| compound | space group | system | method | remark | surface energy [J/m^2] | lab value |
|---|---|---|---|---|---|---|
| orthorhombic Hg₂Te₃Zn (010) surface | Imm2, no. 44 | 13.7-Å-thick slab | GGA-PBE | - | 0.11 | - |
| Ta3CN2 | Amm2 | (010) surface, 4.6 Å film | PW91 | doubtful: it includes the strain energy of another functional's geometry | 3.36 | - |
| monoclinic ordered Mg₀.₈Zn₀.₂S (100) surface | C2/m, no. 12 | 21.2-Å-thick slab | GGA-PBE | - | 1.08 | - |
| Ni2Ge | Pnma | (010) surface, 5.7 Å film | SevenNet-l3i5 (machine-learned potential) | - | 1.41 | - |
| lithium-intercalated graphite (C₆Li) | - | (101̄0) slab, 14.9-Å-thick slab | GGA-PBEsol | - | 4.06 | - |
| L11 CuNi (101̄0) surface | R3̄m, no. 166 | 4.3-Å-thick slab | vdW-DF-C09 | doubtful: it includes the strain energy of another functional's geometry | 2.84 | - |
| trigonal ordered Hg₀.₂₅Mg₀.₇₅S₀.₅Se₀.₅ (112̄0) surface | P3m1, no. 156 | 10.4-Å-thick slab | r²SCAN+D3(BJ) | doubtful: it includes the strain energy of another functional's geometry | 0.58 | - |
| α-AlLiO₂ (112̄0) surface | - | 14.0-Å-thick slab | PBE+D3(BJ) | doubtful: it includes the strain energy of another functional's geometry | 2.78 | - |
| orthorhombic RhRu₂ (001) surface | Cmcm, no. 63 | 4.3-Å-thick slab | optB88-vdW | doubtful: it includes the strain energy of another functional's geometry | 2.57 | - |
| FeB-type TiSi | Pnma | (001) surface, 9.9 Å film | GGA-PBEsol | doubtful: it includes the strain energy of another functional's geometry | 2.70 | - |
| rhombohedral CNNbZr (112̄0) surface | R3m, no. 160 | 4.8-Å-thick slab | GGA-PBEsol | - | 3.11 | - |
| RuCoNiGe6 | Imm2 | (110) surface, 9.8 Å film | SevenNet-l3i5 (machine-learned potential) | - | 0.76 | - |
| rutile-type O₂Ru (001) surface | - | 4.6-Å-thick slab | vdW-DF-C09 | doubtful: it includes the strain energy of another functional's geometry | 2.59 | - |
| orthorhombic TiW (100) surface | Cmmm, no. 65 | 6.3-Å-thick slab | r²SCAN | doubtful: it includes the strain energy of another functional's geometry | 2.90 | - |
| ZrTiO4 | I-4m2 | (100) surface, 5.8 Å film | MACE-MPA-0 (machine-learned potential) | - | 0.62 | - |
| orthorhombic ordered InP₀.₄Sb₀.₆ (100) surface | Imm2, no. 44 | 8.9-Å-thick slab | GGA-PBEsol | - | 0.48 | - |
| monoclinic ordered Sn₀.₅Ge₀.₅O₂ (010) surface | P2₁/c, no. 14 | 4.7-Å-thick slab | GGA-PBEsol | doubtful: it includes the strain energy of another functional's geometry | 1.06 | - |
| orthorhombic ordered Hf₀.₄Ti₀.₆N (001) surface | Immm, no. 71 | 7.6-Å-thick slab | GGA-PBEsol | - | 3.18 | - |
| cubic CoFe (110) surface | Pm3̄m, no. 221 | 7.9-Å-thick slab | GGA-PBEsol | - | 2.64 | - |
| tetragonal IrO₂ (100) surface | P4₂/mnm, no. 136 | 11.4-Å-thick slab | RPBE | doubtful: it includes the strain energy of another functional's geometry | 1.62 | - |
| hexagonal CrN₃Sr₃ (0001) surface | P6₃/m, no. 176 | 10.5-Å-thick slab | GGA-PBEsol | doubtful: it includes the strain energy of another functional's geometry | 0.71 | - |
| B20 CoSi (001) surface | - | 8.8-Å-thick slab | rSCAN | doubtful: it includes the strain energy of another functional's geometry | 2.05 | - |
| hcp Cu (101̄0) surface | - | 8.7-Å-thick slab | SevenNet-l3i5 (machine-learned potential) | - | 1.45 | Cu (Fm-3m): mean surface energy = 1.725 J/m² |
| monoclinic AlN₆Sc₅ (100) surface | C2/m, no. 12 | 13.4-Å-thick slab | LDA | doubtful: it includes the strain energy of another functional's geometry | 1.44 | - |
| L12 Pd3Au | Pm-3m | (111) surface, 4.5 Å film | EAM (force field) | - | 1.35 | - |
| wurtzite ZnSe | P63mc | (10-10) surface, 10.5 Å film | GGA-PBE | - | 0.28 | ZnSe (F-43m): surface energy = 0.6 J/m² ((110) face, fracture energy, fracture experiments) |
| rhombohedral CaGe₂MgSi₂ (112̄0) surface | R3m, no. 160 | 5.8-Å-thick slab | r²SCAN | doubtful: it includes the strain energy of another functional's geometry | 0.87 | - |
| orthorhombic S₂SeZn₃ (100) surface | Imm2, no. 44 | 3.8-Å-thick slab | LDA | - | 0.51 | - |
| L12 CuNi₃ (111) surface | - | 10.1-Å-thick slab | MEAM (force field) | - | 1.45 | - |
| tetragonal FH₃Na₄ (110) surface | P4/mmm, no. 123 | 4.8-Å-thick slab | GGA-PBE | - | 0.21 | - |
| Ga2PSb | P3m1 | (11-20) surface, 8.3 Å film | MACE-MPA-0 (machine-learned potential) | - | 0.36 | - |
| trigonal Al₂Ge₂Y (112̄0) surface | P3̄m1, no. 164 | 4.2-Å-thick slab | GGA-PBEsol | - | 1.05 | - |